First-principles data

## TiTa5Pt6 in P2/m, under 12 GPa pressure
PBEsol results
density of states within about 0.4 eV of the Fermi level: 0.600 states/eV per atom

## DyRuSi in Pnma, cell parameters taken from DyCoSi
r²SCAN results
density of states within about 0.4 eV of the Fermi level: 0.831 states/eV per atom
spin polarisation near the Fermi level: -32.92 %
largest spin moment on one atom: 5.000 μB